Computed values

N_Si at the Si core of the 30° Shockley partial dislocation in cubic SiC (carborundum) (F-43m) (Burgers vector 1/6⟨112⟩, line along ⟨110⟩, glide plane (111), core structure: glide set, with its core atoms paired along the line, one defect per 12.3 Å of line) was studied in dielectric-dependent r2SCAN hybrid on r2SCAN geometries (remark: the same calculation in r2SCAN missed its lab check in Si), where its Eb to the dislocation (q = +1, Eb > 0 attractive) equals 3.00 eV.
Within DFT-r2SCAN, interstitial Cu at the core of the pure screw threading dislocation with b = [0001] in hexagonal ZnO (zinc monoxide) (P63mc) (Burgers vector b = [0001], ξ ∥ [0001], most stable core structure found, defect spacing of 10.4 Å along the dislocation line) (remark: this method missed its lab check in Si) is found to have an Eb to the dislocation (q = +1, Eb > 0 attractive) of 2.66 eV.
Within DFT-r2SCAN, Au_Al at the Al core of the 30° Shockley partial dislocation in cubic AlSb (aluminium antimonide) (F-43m) (Burgers vector 1/6⟨112⟩, line along ⟨110⟩, glide plane (111), core structure: glide set, with its core atoms paired along the line, one defect per 17.5 Å of line) (remark: this method missed its lab check in Si) is found to have a binding energy to the dislocation (positive = attractive) for a mid-gap Fermi level, charge state 0 at the core and -2 in the bulk of 0.83 eV, an Eb to the dislocation (q = 0, Eb > 0 attractive) of 1.37 eV, an Eb to the dislocation (q = -1, Eb > 0 attractive) of 0.34 eV and an Eb to the dislocation (q = -2, Eb > 0 attractive) of 0.00 eV.
P on As's site at the Ga core of the perfect 60° dislocation in GaAs (F-43m) (Burgers vector 1/2⟨110⟩, line along ⟨110⟩, glide plane (111), core structure: glide set, with a 5/7 ring and a single period, one defect per 16.0 Å of line) was studied in dielectric-dependent r2SCAN hybrid on r2SCAN geometries (remark: the same calculation in r2SCAN missed its lab check in Si), where its Eb to the dislocation (q = 0, Eb > 0 attractive) equals 0.14 eV.
Ga-site Cr at an a-type TED in hexagonal GaN (gallium mononitride) (P63mc) (Burgers vector 1/3⟨11-20⟩, line along [0001], glide plane (1-100), core structure: 8 ring, one defect per 10.4 Å of line) was studied in HSE06 on r2SCAN geometries (remark: the same calculation in r2SCAN missed its lab check in Si; the clean core has a lower form, which was corrected for), where its binding energy to the dislocation (positive = attractive) for a mid-gap Fermi level, charge state 0 at the core and +1 in the bulk equals 0.93 eV, its Eb to the dislocation (q = +1, Eb > 0 attractive) equals 0.87 eV and its Eb to the dislocation (q = 0, Eb > 0 attractive) equals 1.33 eV.
K_i at the core of the vacancy-type Frank partial dislocation in cubic Si (elemental silicon) (Fd-3m) (Burgers vector 1/3⟨111⟩, line along ⟨110⟩, fault plane (111), core structure: 5/7 ring, with every atom fourfold, one defect per 15.4 Å of line) was studied in dielectric-dependent r2SCAN hybrid on r2SCAN geometries (remark: the same calculation in r2SCAN missed its lab check), where its Eb to the dislocation (q = +1, Eb > 0 attractive) equals 4.34 eV.
N interstitial at the 30° Shockley partial dislocation in cubic C (carbon) (Fd-3m) (Burgers vector 1/6⟨112⟩, line along ⟨110⟩, glide plane (111), core structure: glide set, with its core atoms paired along the line, one defect per 10.1 Å of line) was studied in dielectric-dependent r2SCAN hybrid on r2SCAN geometries (remark: the same calculation in r2SCAN missed its lab check in Si), where its Eb to the dislocation (q = 0, Eb > 0 attractive) equals 4.43 eV.
Oxygen on the nitrogen sublattice at a threading screw dislocation with b = [0001] in hexagonal AlN (aluminium nitride) (P63mc) (Burgers vector b = [0001], ξ ∥ [0001], most stable core structure found, defect spacing of 10.0 Å along the dislocation line) was studied in DFT-r2SCAN (remark: this method missed its lab check in Si), where its Eb to the dislocation (q = +1, Eb > 0 attractive) equals 1.60 eV, its Eb to the dislocation (q = 0, Eb > 0 attractive) equals 3.55 eV and its Eb to the dislocation (q = -1, Eb > 0 attractive) equals 5.16 eV.